compound & symmetry & system & functional & remark & result \\
\hline
ordered BaSe$_{0.5}$S$_{1.5}$ & P1 & - & GGA-PBEsol & - & directionally averaged hole effective mass (harmonic mean) 1.213 m_e; G$_{H}$ 13.28 GPa; E$_{Hill}$ 35.77 GPa; maximum phonon frequency at Γ (simulation cell) 457.8 cm-1; formation energy referenced to the C2/c phases of BaS$_{2}$ and BaSe$_{2}$ 10.75 meV atom⁻¹; Poisson's ratio (Hill) 0.347 \\
RbKSr2Bi2 & P4mm & - & GGA-PBEsol & doubtful & directionally averaged hole effective mass (harmonic mean) 0.765 m_e \\
indium sulfide In$_{2}$S$_{5}$ & C2/m & - & r2SCAN+D3(BJ) & doubtful & directionally averaged hole effective mass (harmonic mean) 1.445 m_e \\
Ga$_{5}$PAs$_{3}$Sb & Cm & - & SG4 & doubtful: the gap is so narrow that the bands may be inverted & directionally averaged hole effective mass (harmonic mean) 0.061 m_e \\
NaPSe3 & C2/m & - & r²SCAN & doubtful & directionally averaged hole effective mass (harmonic mean) 0.706 m_e \\
Ti$_{4}$CaSrBa$_{2}$O$_{12}$ & I4mm & - & r²SCAN & doubtful & directionally averaged hole effective mass (harmonic mean) 1.367 m_e \\
Cs$_{8}$S$_{2}$TeSe & C2/m & - & mBEEF & doubtful & directionally averaged hole effective mass (harmonic mean) 3.549 m_e \\
SrH$_{2}$S$_{2}$ & P-3m1 & 2D form, 4 ML & LDA & - & directionally averaged hole effective mass (harmonic mean) 0.763 m_e \\
Cd$_{4}$At$_{7}$Cl & P1 & - & GGA-PBEsol & - & directionally averaged hole effective mass (harmonic mean) 0.422 m_e; formation energy referenced to the I-42d phases of CdAt$_{2}$ and CdCl$_{2}$ 4.54 meV atom⁻¹ \\
CoS$_{2}$Cl$_{2}$ & C2/m & - & TM & - & directionally averaged hole effective mass (harmonic mean) 1.024 m_e \\
La$_{4}$N$_{2}$SSe$_{2}$ & C2/m & - & GAM & - & directionally averaged hole effective mass (harmonic mean) 0.728 m_e \\
Ga2SeS & P2/m & - & rVV10 & - & directionally averaged hole effective mass (harmonic mean) 0.197 m_e \\
SnMg$_{4}$Te$_{2}$Se$_{3}$ & Cm & - & r2SCAN+rVV10 & doubtful & directionally averaged hole effective mass (harmonic mean) 0.974 m_e \\
Cd$_{4}$Na$_{4}$As$_{3}$P & P-43m & - & HSE & - & directionally averaged hole effective mass (harmonic mean) 0.081 m_e; formation energy referenced to the F-43m phases of NaCdAs and NaCdP 2.295 meV atom⁻¹ \\
Cl$_{18}$K$_{2}$RbV$_{3}$ & Imm2, no. 44 & - & r²SCAN & doubtful & directionally averaged hole effective mass (harmonic mean) 1.584 m_e \\
PdTeO$_{3}$ & P2$_{1}$/m & 2D form, 1 monolayer & r²SCAN & - & directionally averaged hole effective mass (harmonic mean) 1.701 m_e \\